Simulation summary

compound; functional; remark; rate per path of hopping in the easiest direction (25 °C) [s⁻¹]; rate per path of hopping in the easiest direction (100 °C) [s⁻¹]; rate per path of hopping in the easiest direction (250 °C) [s⁻¹]; rate per path of hopping in the easiest direction (400 °C) [s⁻¹]
Ni adatom on Cu(111); transition-state theory on RPBE with r2SCAN+rVV10's prefactor; "the same calculation in r2SCAN+rVV10 missed its lab check on barriers; only a scale, as the barrier is under 3 kT"; 4.2e+11; 5.8e+11; 8.5e+11; 1e+12